DFT results

crystal  space group  functional  result
cubic K<sub>2</sub>TeBr<sub>6</sub>  -  r2SCAN+rVV10 shifted to the HSE06 gap  static refractive index n(0) 2.20; ε<sub>∞</sub> 4.85; real refractive index (589 nm) 2.43; absorption threshold for vertical transitions at α = 1 μm⁻¹ 2.73 eV; calculated absorption onset relative to the band gap 0.36 eV; absorption threshold for vertical transitions at α = 10 μm⁻¹ 2.86 eV
trigonal Bi<sub>2</sub>Na<sub>2</sub>Rb<sub>3</sub>Fr  P3m1  r2SCAN+rVV10  energy spacing of the two uppermost valence bands 0.00 eV
monoclinic Ni<sub>2</sub>Zr<sub>6</sub>N  C2/m  r²SCAN  width of the hyperbolic region 0.00 eV; mean ε2 over 800–2500 nm (interband only, no Drude term) 43
orthorhombic Pd<sub>2</sub>Mg<sub>4</sub>La  Cmmm  r²SCAN  color coordinate L* 86; CIE a* 1; colour coordinate b* 14; CIELAB chroma C* 14
orthorhombic Sn<sub>7</sub>YLa<sub>2</sub>  Cmmm  r²SCAN  ε<sub>2</sub> at 0.5 eV excluding the intraband (Drude) term 78; ε<sub>2</sub> at 0.75 eV excluding the intraband (Drude) term 59; ε<sub>2</sub> at 1 eV excluding the intraband (Drude) term 45; ε<sub>2</sub> at 1.25 eV excluding the intraband (Drude) term 36; ε<sub>2</sub> at 1.5 eV excluding the intraband (Drude) term 34; ε<sub>2</sub> at 2 eV excluding the intraband (Drude) term 22
tetragonal CoW<sub>2</sub>  I4/mcm  r²SCAN  DOS(E<sub>F</sub>) 0.78 per eV per atom
V6ReOs  P4/mmm  r²SCAN  N_3d(E<sub>F</sub>) of V in states/(eV·V atom) 0.64; N_5d(E<sub>F</sub>) of Re in states/(eV·Re atom) 0.26; N_5d(E<sub>F</sub>) of Os in states/(eV·Os atom) 0.23
hexagonal In<sub>2</sub>Ni<sub>3</sub>Sr  P6/mmm  r²SCAN  avg. Bader vol. (Sr) 18.8 Å³; avg. Bader vol. (Ni) 17.6 Å³; avg. Bader vol. (In) 19.5 Å³
hexagonal V<sub>6</sub>Ca<sub>10</sub>O<sub>25</sub>  P-6  r²SCAN  electron density-of-states effective mass 14 mₑ; 300 K effective density of conduction-band states N<sub>C</sub> 1.3e+21 cm⁻³; CB1–CB2 separation 0.02 eV; effective hole mass 34 mₑ; m<sub>h</sub>* (DOS) 15 mₑ; N<sub>V</sub> (300 K) 1.4e+21 cm⁻³
hexagonal Hf<sub>2</sub>YB<sub>6</sub>  P6/mmm  r²SCAN  principal EFG component V<sub>zz</sub> at the B site -0.32 ×10²¹ V/m²; B quadrupolar asymmetry parameter η<sub>Q</sub> 0.25; unsigned quadrupole coupling constant (QCC) of B 0.318 MHz; highest ν<sub>NQR</sub>(B) 0.161 MHz
cubic Pb<sub>3</sub>Yb  Pm-3m  r²SCAN  400–700 nm absorption cross section per volume of a sphere in water in the small-particle limit 10 μm²/μm³; 700–1350 nm absorption cross section per volume of a sphere in water in the small-particle limit 1.8 μm²/μm³
monoclinic Be<sub>2</sub>LiNaF<sub>6</sub>  C2/c  r²SCAN  energy spacing of the two uppermost valence bands 0.00 eV